DFT results

crystal	case	functional	remark	result
hydroxylated rutile SnO2(110), with 4.7 terminal OH and 4.7 bridging OH per nm²	ordered monolayer of the silanetriol C12H28O3Si (O-H* + R-Si(OH)3 → O-Si(OH)2R* + H2O, R = dodecyl)	rev-vdW-DF2	this kind of calculation missed its lab check; sensitive to the slab's thickness; the silanes aren't cross-linked; at one density or more, includes a rearrangement of the surface	packing density with the lowest energy per molecule (out of 3.11 and 4.66) 3.11 molecules/nm²
bare tetragonal SrTiO3(001), SrO-ended	ordered monolayer of the carboxylic acid C7H6O2 (R-COOH → RCOO* + H*, R = phenyl, H* on a surface anion)	rev-vdW-DF2	this kind of calculation missed its lab check	packing density with the lowest energy per molecule (out of 2.2, 3.3 and 4.95) 2.20 molecules/nm²
bare wurtzite ZnO(10-10)	ordered monolayer of the thiol C2H6S (R-SH → RS* + H*, R = ethyl, H* on a surface anion)	r2SCAN+rVV10 on rev-vdW-DF2 geometries	this kind of calculation missed its lab check	packing density with the lowest energy per molecule (out of 2.98, 3.98 and 4.47) 2.98 molecules/nm²
uncoated NiAl(110) substrate	ordered monolayer of the carboxylic acid C11H5F17O2 (R-COOH → RCOO* + ½ H2, R = 1H,1H,2H,2H-perfluorodecyl)	rev-vdW-DF2	this kind of calculation missed its lab check	packing density with the lowest energy per molecule (out of 2.47, 2.89 and 3.46) 2.89 molecules/nm²